Simulation summary

amorphous oxide with a metal composition of In:Ga:Zn = 10:1:1, In atom (neighbours O at 2.09, 2.12, 2.15, 2.23 and 2.34 Å; H at 1.86 Å; nearest metal In at 3.19 Å; 1.86 Å from the defect) at interstitial H (charge -1; as H on metal; nearest metals In at 1.9 Å, In at 2.2 Å, In at 2.5 Å, In at 3.4 Å and In at 3.6 Å) / HSE06 ΔSCF on r2SCAN geometries (remark: not checked against measurements; a learned potential made the glass; usually not the lowest form at this charge; includes a lasting rearrangement of the glass; without the cell's charged background, about 0.2 eV higher per unit of positive charge) / ΔEB(In 3d) with respect to the pristine-film In average -0.61 eV
alpha-Al2O3 (space group R-3c), Cd on Al's site, charge -1, atom: Al with 6 O at 1.90 to 1.93 Å, 2.9 Å from the defect / HSE06 ΔSCF on r2SCAN geometries (remark: such values missed their lab check, which had only other elements) / Al 2p XPS chemical shift relative to the defect-free host -0.62 eV
amorphous SiO2 surface carrying 4.1 × 10¹⁴ OH/cm², band of the antisymmetric C-H stretch of CH2 bonded to C and N (2 modes per cell) at the reacting site after the step O-H* + Hf(NEtMe)4 → O-Hf(NEtMe)3* + HNEtMe, supercell cross-section 1.5 nm² / r2SCAN+rVV10 (remark: one small patch, and a learned potential made the glass; the product may have lower forms) / ⟨d⟩ of the stretching bonds 1.103 Å / Cartesian interatomic force constant along the bond 27.1 eV/Å²
gas-phase electron-impact dissociative ionization NbOF2 + e⁻ → F⁺ + NbOF + 2e⁻ / r2SCAN-D4//ωB97X-D3(BJ) (remark: not checked against measurements) / reaction threshold energy from thermochemistry at 0 K 23.92 eV
amorphous gallium zinc oxide with an atomic Ga:Zn ratio of 5:1, Zn atom (bonded to 3 O; to 4 O without the defect; 3.30 Å from the defect) at interstitial H (charge -1; as H on metal; nearest metals Ga at 1.5 Å, Ga at 1.8 Å, Ga at 3.0 Å, Ga at 3.1 Å and Ga at 3.2 Å) / LAK on r2SCAN geometries (remark: such values missed their lab check; a learned potential made the glass; usually not the lowest form at this charge) / zinc-67 quadrupolar coupling C_Q 44.0 MHz
H diffusion into the Ru(10-10) surface, H areal density 1.4 nm⁻², from the energetically preferred site in the top 2.15 Å to that 2.15–4.3 Å below the surface / rev-vdW-DF2 / overall energy barrier without zero-point correction 0.61 eV / zero-point energy correction to the barrier 0.05 eV / kinetic prefactor (300 °C) 8.9e+12 s⁻¹
amorphous oxide with a metal composition of In:Ga:Zn = 2:2:1, O atom (bonded to 3 Ga at 1.89 to 1.94 Å), quenched structure 4, no defects / r2SCAN (remark: such values missed their lab check; a learned potential made the glass) / ¹⁷O quadrupolar coupling constant C_Q 5.48 MHz / ηQ 0.19
*CH2OH → *CH2 + *OH on the Si-terminated (111) facet of NiSi2 / optB88-vdW//rev-vdW-DF2 (remark: not checked against measurements) / reaction energy for separately adsorbed reactants and products -0.91 eV